At the r²SCAN+rVV10 level, the reaction Ta(NMe2)5 → C10H29N5Ta* + H* (by C-H scission; Ta(NMe2)5 = pentakis(dimethylamido)tantalum) at a full inhibitor layer of bis(dimethylamino)dimethylsilane (bound by SiMe2(NMe2)2 → SiC6H17N2* + ½ H2; 1.9 per nm²) on Ru(0001) (clean surface) (supercell area of 1.57 nm²) (remark: an unconfirmed saddle; the inhibitors move aside, over an unknown barrier) shows a reacting C-H distance at the transition state of 1.88 Å, a reacting H-Ru distance at the transition state of 3.22 Å and a reacting C-Ru distance at the transition state of 3.71 Å.

According to r²SCAN+rVV10, the reaction Hf(NMe2)4 → C8H23HfN4* + H* (by C-H scission; Hf(NMe2)4 = tetrakis(dimethylamido)hafnium) at a full inhibitor layer of ethanol (bound by EtOH → C2H5O* + ½ H2; 6.7 per nm²), less one molecule per cell, on bare W(110) (1.48 nm² cell) (remark: the reference layer relaxed to a lower form) has a reacting C-H distance at the transition state of 1.89 Å, a reacting H-W distance at the transition state of 1.87 Å and a reacting C-W distance at the transition state of 3.02 Å.